DFT results

r²SCAN gives monoclinic La2YScO6 [#14] an average phonon frequency of the La atoms of 127 1/cm, an average phonon frequency of the Y atoms of 206 1/cm, an average phonon frequency of the Sc atoms of 287 1/cm and an average phonon frequency of the O atoms of 363 1/cm.

r²SCAN+U gives monoclinic Cu2NiO2 [#15] an average phonon frequency of the Cu atoms of 162 1/cm, an average phonon frequency of the Ni atoms of 206 1/cm and an average phonon frequency of the O atoms of 477 1/cm.

r²SCAN predicts that Ba3Ti2O7 [Fmm2] has an average phonon frequency of the Ba atoms of 114 1/cm, an average phonon frequency of the Ti atoms of 303 1/cm and an average phonon frequency of the O atoms of 372 1/cm.

r²SCAN gives Rb2LiGaF6 [R-3m] an average phonon frequency of the Rb atoms of 95 1/cm, an average phonon frequency of the Li atoms of 303 1/cm, an average phonon frequency of the Ga atoms of 258 1/cm and an average phonon frequency of the F atoms of 276 1/cm.

r²SCAN+rVV10 predicts that monoclinic C6H6LiNO4 [#14] has an average phonon frequency of the Li atoms of 430 1/cm, an average phonon frequency of the C atoms of 883 1/cm, an average phonon frequency of the O atoms of 446 1/cm, an average phonon frequency of the N atoms of 853 1/cm and an average phonon frequency of the H atoms of 1676 1/cm.

r²SCAN predicts that triclinic Li6CuB4O10 [#2] has an average phonon frequency of the Li atoms of 414 1/cm, an average phonon frequency of the Cu atoms of 211 1/cm, an average phonon frequency of the B atoms of 905 1/cm and an average phonon frequency of the O atoms of 508 1/cm.

r²SCAN+rVV10 gives BaBi2F12 [P-1] an average phonon frequency of the Ba atoms of 92 1/cm, an average phonon frequency of the Bi atoms of 152 1/cm and an average phonon frequency of the F atoms of 290 1/cm.

r²SCAN+rVV10 predicts that monoclinic Ta3SBr7 [#8] has an average phonon frequency of the Ta atoms of 149 1/cm, an average phonon frequency of the S atoms of 330 1/cm and an average phonon frequency of the Br atoms of 141 1/cm.

r²SCAN gives rhombohedral Y3BiRu4O14 [#166] an average phonon frequency of the Y atoms of 162 1/cm, an average phonon frequency of the Bi atoms of 98 1/cm, an average phonon frequency of the Ru atoms of 243 1/cm and an average phonon frequency of the O atoms of 426 1/cm.

r²SCAN predicts that orthorhombic In2HfO5 [#62] has an average phonon frequency of the In atoms of 151 1/cm, an average phonon frequency of the Hf atoms of 174 1/cm and an average phonon frequency of the O atoms of 422 1/cm.

r²SCAN gives In4GeS4 [Pa-3] an average phonon frequency of the In atoms of 118 1/cm, an average phonon frequency of the Ge atoms of 175 1/cm and an average phonon frequency of the S atoms of 240 1/cm.

r²SCAN gives hexagonal LaNiIn [#189] an average phonon frequency of the La atoms of 93 1/cm, an average phonon frequency of the Ni atoms of 107 1/cm and an average phonon frequency of the In atoms of 107 1/cm.

r²SCAN+rVV10 predicts that cubic In7AlAs8 [#216] has an average phonon frequency of the In atoms of 122 1/cm, an average phonon frequency of the Al atoms of 277 1/cm and an average phonon frequency of the As atoms of 174 1/cm.

r²SCAN+U gives orthorhombic Rb2CoO3 [#64] an average phonon frequency of the Rb atoms of 85 1/cm, an average phonon frequency of the Co atoms of 293 1/cm and an average phonon frequency of the O atoms of 358 1/cm.

r²SCAN predicts that tetragonal Ge3O4 [#135] has an average phonon frequency of the Ge atoms of 212 1/cm and an average phonon frequency of the O atoms of 450 1/cm.

r²SCAN gives monoclinic CsCOF3 [#14] an average phonon frequency of the Cs atoms of 57 1/cm, an average phonon frequency of the C atoms of 908 1/cm, an average phonon frequency of the O atoms of 524 1/cm and an average phonon frequency of the F atoms of 321 1/cm.

r²SCAN predicts that cubic Ba2ZrSnO6 [#225] has an average phonon frequency of the Ba atoms of 103 1/cm, an average phonon frequency of the Zr atoms of 237 1/cm, an average phonon frequency of the Sn atoms of 221 1/cm and an average phonon frequency of the O atoms of 380 1/cm.

r²SCAN+rVV10 predicts that monoclinic Ni(C2H8N2)(C2O4) [#12] has an average phonon frequency of the N atoms of 652 1/cm, an average phonon frequency of the H atoms of 1761 1/cm, an average phonon frequency of the Ni atoms of 221 1/cm, an average phonon frequency of the C atoms of 893 1/cm and an average phonon frequency of the O atoms of 515 1/cm.

r²SCAN predicts that tetragonal CuGaAlO4 [#91] has an average phonon frequency of the Cu atoms of 215 1/cm, an average phonon frequency of the Ga atoms of 248 1/cm, an average phonon frequency of the Al atoms of 413 1/cm and an average phonon frequency of the O atoms of 487 1/cm.

r²SCAN predicts that Ti5Si4 [P41212] has an average phonon frequency of the Ti atoms of 245 1/cm and an average phonon frequency of the Si atoms of 326 1/cm.

r²SCAN gives skutterudite IrP3 [Im-3] an average phonon frequency of the Ir atoms of 169 1/cm and an average phonon frequency of the P atoms of 368 1/cm.

r²SCAN+rVV10 gives hexagonal SrCaAs2 [#189] an average phonon frequency of the Sr atoms of 121 1/cm, an average phonon frequency of the Ca atoms of 174 1/cm and an average phonon frequency of the As atoms of 138 1/cm.

r²SCAN+U gives Rb4Fe2O5 [C2/c] an average phonon frequency of the Rb atoms of 85 1/cm, an average phonon frequency of the Fe atoms of 267 1/cm and an average phonon frequency of the O atoms of 346 1/cm.

r²SCAN predicts that TaMnRuSn [F-43m] has a ⟨ω_ph⟩ of 185 1/cm, a T_D derived from the average phonon frequency of 356 K, a maximum phonon gap of 0 1/cm, a phonon zero-point energy E_ZP of 34.5 meV/atom and a c_v at 298 K of 0.204 J/g·K.

r²SCAN gives LaPtGe2 [Cmcm] an average phonon frequency of the La atoms of 101 1/cm, an average phonon frequency of the Pt atoms of 108 1/cm and an average phonon frequency of the Ge atoms of 161 1/cm.

r²SCAN gives BaZn2(AsO4)2 [R-3] an average phonon frequency of the Ba atoms of 76 1/cm, an average phonon frequency of the Zn atoms of 175 1/cm, an average phonon frequency of the As atoms of 329 1/cm and an average phonon frequency of the O atoms of 448 1/cm.

r²SCAN gives rhombohedral Rb2Hg(SeO3)2 [#166] an average phonon frequency of the Rb atoms of 82 1/cm, an average phonon frequency of the Hg atoms of 77 1/cm, an average phonon frequency of the Se atoms of 244 1/cm and an average phonon frequency of the O atoms of 380 1/cm.

r²SCAN+U gives Ni3(BO3)2 [Pnnm] an average phonon frequency of the Ni atoms of 222 1/cm, an average phonon frequency of the B atoms of 880 1/cm and an average phonon frequency of the O atoms of 525 1/cm.

r²SCAN gives alpha-CaAlF5 an average phonon frequency of the Ca atoms of 239 1/cm, an average phonon frequency of the Al atoms of 460 1/cm and an average phonon frequency of the F atoms of 314 1/cm.

r²SCAN predicts that monoclinic Ca2AlF8 [#12] has a ⟨ω_ph⟩ of 288 1/cm, a T_D derived from the average phonon frequency of 553 K, a maximum phonon gap of 39 1/cm, a phonon zero-point energy E_ZP of 53.6 meV/atom and a c_v at 298 K of 0.884 J/g·K.

r²SCAN gives rhombohedral KBe2(BO3)F2 [#167] an average phonon frequency of the K atoms of 113 1/cm, an average phonon frequency of the Be atoms of 711 1/cm, an average phonon frequency of the B atoms of 941 1/cm, an average phonon frequency of the O atoms of 573 1/cm and an average phonon frequency of the F atoms of 275 1/cm.

r²SCAN predicts that triclinic La(SeO3)F [#2] has an average phonon frequency of the La atoms of 138 1/cm, an average phonon frequency of the Se atoms of 248 1/cm, an average phonon frequency of the O atoms of 401 1/cm and an average phonon frequency of the F atoms of 198 1/cm.